When H2S adsorbed on the clean Ru(10-10) surface (coverage 1.09 per nm², intact) is calculated with vdW-DF2 (remark: at best metastable, as a reacted form is lower in r2SCAN+rVV10), the closest bonding distance of adsorbate S to surface Ru is 2.46 Å.